Calculated properties

Calculations on the etch step F(g) → F (on its neighbour Si), with none of the surface's bonds parted, though Ge-Si is stretched to 3.0 Å (the first reaction of F• near the Ge-Si back bond of (*Si)2(*SiF)GeF) on Si0.5Ge0.5(100)-(2×1), with one F on each dimer atom (near the site: one Si atom starts bonded to Si at 2.35, Ge at 2.39, Ge at 2.40, Ge at 2.40 Å, 1.22 nm² cell) with HSE06-D3(BJ)//r2SCAN+rVV10 (remark: not checked against measurements; its electronic state is in doubt; one random arrangement of the alloy) yield a reaction energy relative to the separated reactants of -3.20 eV.
Calculations on a random O atom in non-crystalline Ga-Zn oxide of metal composition Ga:Zn = 1:5 (defectless) with r2SCAN with a full core hole (remark: such values missed their lab check; a learned potential made the glass) yield an O K-edge absorption onset averaged over the 22 sites bonded to 1 Ga and 3 Zn (0.25 Mb threshold, 1 eV broadening, calibrated to the measured ZnO peak) of 532.43 eV, a ⟨E_onset⟩ of the O K edge (mean of 24 sites coordinated to 4 Zn, σ_abs = 0.25 Mb, broadening 1 eV, aligned to exp. ZnO peak) of 532.10 eV, an O K-edge NEXAFS centroid position (528 to 548 eV, broadened by 1 eV, energy axis calibrated on the experimental ZnO peak, mean of 56 absorbing sites) of 538.62 eV, a centroid energy Ec of the O K-edge X-ray absorption spectrum (integration window 528–548 eV, 1 eV broadening, measured ZnO peak as energy calibrant, smallest value for 56 sites) of 538.20 eV, a centre of gravity of the oxygen K-edge X-ray absorption from 528 to 548 eV, with 1 eV broadening and the energy scale set by the measured ZnO peak, largest of 56 site values of 539.12 eV and a 1σ width of the distribution of O K-edge spectral centroids over 56 absorbing sites of 0.22 eV.